How well do first-principles methods describe bixbyite Gd2O3?

Density: calculated: GGA-PBE 7.533 g/cm³; r²SCAN 7.64 g/cm³; HSE 7.64 g/cm³; GGA-PBEsol 7.816 g/cm³ | experiment: 7630 kg/m³, or 7.63 g/cm³